First-principles data

formula & space group & system & functional & remark & lowest stable charge state [e] \\
\hline
sinoite (disilicon dinitride oxide) & - & point defect As$_\text{N}$ & HSE06 & a charge may not be stable; a further charge may be stable & -2 \\
zirconium dioxide & Pca2$_{1}$ & point defect B$_\text{O}$, on the 4a site with 4 Zr + 3 O neighbours at a mean 2.35 Å & r²SCAN with HSE06 band edges & a charge may not be stable; a further charge may be stable & -3 \\
magnesium oxide & Fm-3m & point defect Cl$_\text{i}$ & r²SCAN with HSE06 band edges & a lower state may be missing; a further charge may be stable & -1 \\
beta-silicon nitride & - & point defect Rh$_\text{Si}$ & HSE06 & the carriers may be the host's own; a charge may not be stable; a further charge may be stable & -5 \\
3C-SiC & F-43m & Er on C's site & r²SCAN with HSE06 band edges & a lower state may be missing; this method missed its lab check & 0.00 \\
aluminum antimonide & F-43m & point defect B$_\text{i}$ & HSE06 & a lower state may be missing; a further charge may be stable; this method missed its lab check & -1 \\
2H-molybdenum disulphide & P6$_{3}$/mmc & point defect Rh$_\text{Mo}$ & r²SCAN+rVV10 with HSE06 band edges & a charge may not be stable; a lower state may be missing & -2 \\
rhombohedral LAO & R-3c & point defect Ru$_\text{Al}$ & DD-RSH-CAM & a further charge may be stable & -1 \\
zinc-blende GeSi & - & point defect Ta$_\text{i}$ & HSE06 & a lower state may be missing; this method missed its lab check & -1 \\
alpha-gallium(III) oxide & - & point defect Mo$_\text{i}$ & r²SCAN with HSE06 band edges & a lower state may be missing; a further charge may be stable & 1 \\
GaAl$_{7}$N$_{8}$ & Cm & point defect Zn$_\text{i}$, an ordered alloy & DD-RSH-CAM & a charge may not be stable; a lower state may be missing; this method missed its lab check & -2 \\
boron carbide & Cm & point defect Fe$_\text{i}$ & HSE06 & a lower state may be missing; a charge may not be stable; this method missed its lab check & -2 \\